Crystal	System	Functional	Remark	log10 of the complex formation constant at 25 °C
formation of [Mn(C6H4O2)2(H2O)]²⁻ from [Mn(C6H4O2)(H2O)4] and C6H4O2²⁻ with release of 3 H2O in aqueous solution	ligand, in any protonation state: catecholate	ωB97M-V/C-PCM//B3LYP-D4 with no outer waters	the same calculation in ωB97M-V/SMD missed its lab check	23.0
the aqueous equilibrium [VO(H2O)5]²⁺ + H2PO4⁻ ⇌ [VO(H2PO4)(H2O)4]⁺ + H2O	ligand, in any protonation state: phosphate	PBE0-D3(BJ)/SMD//B3LYP-D4 with no outer waters	the same calculation in ωB97M-V/SMD missed its lab check; the method's mean absolute error on like measurements is 10.0 log units	9.9